{"formula": "low-density a-InGaZnO4 (ρ = 5.24 g/cm³)", "case": "24 In atoms, no defects, quench #6", "xc": "HSE06 on r²SCAN geometries", "remark": "such values missed their lab check, which had only other elements; a learned potential made the glass", "site-averaged absolute value of C_Q for ¹¹⁵In (all In sites) [MHz]": 230, "mean absolute ¹¹⁵In quadrupolar coupling constant C_Q over the 16 sites coordinated by 5 O atoms [MHz]": 252, "mean absolute ¹¹⁵In quadrupolar coupling constant C_Q over the 8 sites coordinated by 6 O atoms [MHz]": 188}
{"formula": "low-cristobalite SiO2(101) surface with 4.9 F per 100 Å²", "case": "etch step (*O)3SiF + HF(g) → (*O)2SiF2 + *OH (HF breaking the Si-O back bond), simulation box with 1.63 nm² in-plane area", "xc": "HSE06-D3(BJ)//r²SCAN+rVV10 with a CCSD(T) cluster correction", "remark": "not checked against measurements", "adsorption energy of the pre-reaction complex (negative if exothermic) [eV]": -0.16, "product energy relative to the separated reactants [eV]": 0.20}